First-principles data

1. amorphous InGaZnO4, Ga atom (bonded to 4 O; 3.61 Å from the defect) at an O vacancy (charge 0; the missing O was bonded to 1 In, 1 Ga and 1 Zn; nearest metals In at 1.6 Å, Ga at 1.7 Å, Zn at 2.2 Å, Zn at 3.0 Å and Ga at 3.6 Å): r²SCAN (remark: not checked against measurements; a learned potential made the glass; with the core hole its sign may differ) ΔEB(Ga 1s, initial state) with respect to the pristine-film Ga average -0.41 eV, Ga 1s BE shift (initial state only, same atom, defective minus pristine) 0.06 eV
2. am-Ga2O3, Ga atom (bonded to 6 O; 2.88 Å from the defect) at interstitial H (charge -1; as a hydroxyl; nearest metals Ga at 2.4 Å, Ga at 2.7 Å, Ga at 2.8 Å, Ga at 2.9 Å and Ga at 3.1 Å): r²SCAN (remark: not checked against measurements; a learned potential made the glass; metals trap two of the electrons, and in HSE06 such forms are almost never as stable as charge +1; without the cell's charged background, about 0.2 eV higher per unit of positive charge; with the core hole its sign may differ) ΔEB(Ga 1s, initial state) with respect to the pristine-film Ga average -0.38 eV, Ga 1s BE shift (initial state only, same atom, defective minus pristine) 0.13 eV